Simulation summary

Task: estimate the r2SCAN result for LaPt2As2 [I4/mmm, no. 139].
Answer: states at the Fermi level per eV per atom of its element (La 5d) 0.47, states at the Fermi level per eV per atom of its element (La 4f) 0.14, states at the Fermi level per eV per atom of its element (Pt 5d) 0.35, states at the Fermi level per eV per atom of its element (As 4s) 0.054 and states at the Fermi level per eV per atom of its element (As 4p) 0.38

Task: estimate the r2SCAN result for MnNi6Pt12 [R-3, no. 148].
Answer: states at the Fermi level per eV per atom of its element (Mn 3d) 0.24, states at the Fermi level per eV per atom of its element (Ni 3d) 1.23 and states at the Fermi level per eV per atom of its element (Pt 5d) 0.73

Task: estimate the r2SCAN result for Ru2GaGe [P4/mmm].
Answer: states at the Fermi level per eV per atom of its element (Ru 4d) 0.82, states at the Fermi level per eV per atom of its element (Ga 4s) 0.040, states at the Fermi level per eV per atom of its element (Ga 4p) 0.11, states at the Fermi level per eV per atom of its element (Ge 4s) 0.063 and states at the Fermi level per eV per atom of its element (Ge 4p) 0.10

Q: What does r2SCAN give for NaLi3U2Se6 [C2/m]?
A: The states at the Fermi level per eV per atom of its element (U 6d) is 0.12, the states at the Fermi level per eV per atom of its element (U 5f) is 1.71 and the states at the Fermi level per eV per atom of its element (Se 4p) is 0.049.

Q: What does r2SCAN give for Ru2NbSn [I4/mmm, no. 139]?
A: The states at the Fermi level per eV per atom of its element (Ru 4d) is 0.46, the states at the Fermi level per eV per atom of its element (Nb 4d) is 0.78, the states at the Fermi level per eV per atom of its element (Sn 5s) is 0.022 and the states at the Fermi level per eV per atom of its element (Sn 5p) is 0.15.

Task: estimate the r2SCAN+U result for Cu3Mn3Te2O16 [Cm, no. 8].
Answer: states at the Fermi level per eV per atom of its element (Cu 3d) 0.29, states at the Fermi level per eV per atom of its element (Mn 3d) 0.035, states at the Fermi level per eV per atom of its element (Te 5s) 0.006, states at the Fermi level per eV per atom of its element (Te 5p) 0.011 and states at the Fermi level per eV per atom of its element (O 2p) 0.13

Q: What does r2SCAN give for Sr3Mg2Al7 [R-3m]?
A: The states at the Fermi level per eV per atom of its element (Sr 4d) is 0.47 and the states at the Fermi level per eV per atom of its element (Al 3p) is 0.36.

Task: estimate the r2SCAN result for Ba2MgAl3Ge4 [P-4m2, no. 115].
Answer: states at the Fermi level per eV per atom of its element (Ba 5d) 0.22, states at the Fermi level per eV per atom of its element (Al 3p) 0.23, states at the Fermi level per eV per atom of its element (Ge 4s) 0.050 and states at the Fermi level per eV per atom of its element (Ge 4p) 0.20

Q: What does r2SCAN give for La3PtN [Pnma]?
A: The states at the Fermi level per eV per atom of its element (La 5d) is 1.00, the states at the Fermi level per eV per atom of its element (La 4f) is 0.081, the states at the Fermi level per eV per atom of its element (Pt 5d) is 0.19 and the states at the Fermi level per eV per atom of its element (N 2p) is 0.069.

Q: What does r2SCAN give for LaCuAl [P-62m, no. 189]?
A: The states at the Fermi level per eV per atom of its element (La 5d) is 0.85, the states at the Fermi level per eV per atom of its element (La 4f) is 0.062, the states at the Fermi level per eV per atom of its element (Cu 3d) is 0.075 and the states at the Fermi level per eV per atom of its element (Al 3p) is 0.33.

Task: estimate the r2SCAN result for Zr2NbRh5 [Pbam, no. 55].
Answer: states at the Fermi level per eV per atom of its element (Zr 4d) 0.25, states at the Fermi level per eV per atom of its element (Nb 4d) 0.74 and states at the Fermi level per eV per atom of its element (Rh 4d) 0.33

Task: estimate the r2SCAN result for ReGa5 [Cmce, no. 64].
Answer: states at the Fermi level per eV per atom of its element (Re 5d) 0.26, states at the Fermi level per eV per atom of its element (Ga 4s) 0.030 and states at the Fermi level per eV per atom of its element (Ga 4p) 0.17

Task: estimate the r2SCAN+rVV10 result for Sb(SeO3)2 [R3, no. 146].
Answer: states at the Fermi level per eV per atom of its element (Sb 5s) 0.68, states at the Fermi level per eV per atom of its element (Sb 5p) 0.022, states at the Fermi level per eV per atom of its element (Se 4p) 0.17 and states at the Fermi level per eV per atom of its element (O 2p) 0.14

Task: estimate the r2SCAN+U result for Li2AgMnCl6 [P1].
Answer: states at the Fermi level per eV per atom of its element (Ag 4d) 0.36, states at the Fermi level per eV per atom of its element (Mn 3d) 0.19 and states at the Fermi level per eV per atom of its element (Cl 3p) 0.15

Task: estimate the r2SCAN result for PdPtGe4 [Pnc2, no. 30].
Answer: states at the Fermi level per eV per atom of its element (Pd 4d) 0.12, states at the Fermi level per eV per atom of its element (Pt 5d) 0.14, states at the Fermi level per eV per atom of its element (Ge 4s) 0.039 and states at the Fermi level per eV per atom of its element (Ge 4p) 0.25

Q: What does r2SCAN give for Rb6ZrF12 [R-3, no. 148]?
A: The states at the Fermi level per eV per atom of its element (Zr 4d) is 0.00 and the states at the Fermi level per eV per atom of its element (F 2p) is 1.18.